Computed values

Q: What does a learned potential, on a structure that the potential relaxed and DFT didn't give for TlBa3F9 (space group R-3m)?
A: The volume after relaxation with a machine-learning interatomic potential instead of DFT is 17.17 Å3/atom, the MLIP formation energy (MLIP-relaxed structure, no DFT relaxation) is -3.488 eV atom⁻¹ and the energy relative to competing phases from a machine-learning potential, on a geometry optimized with the potential but not with DFT is 44 meV atom⁻¹.

Q: What does r²SCAN+rVV10 give for the (10-14) surface plane of KYTe2 (space group R-3m)?
A: The E_vac − E_VBM is 4.80 eV.

Q: What does DFT-r2SCAN give for B2 VRu (space group Pm-3m)?
A: The bulk modulus B0 is 250 GPa.

Q: What does DFT-r2SCAN give for Mg4MnTaN6 (space group C2/m)?
A: The largest atom-resolved magnetic moment is 2.66 μ_B, the μ0M is 0.20 T, the unsigned degree of spin polarisation at EF is 66 % and the energy of the lowest non-ferromagnetic order relative to the ferromagnetic state is 8 meV per magnetic atom.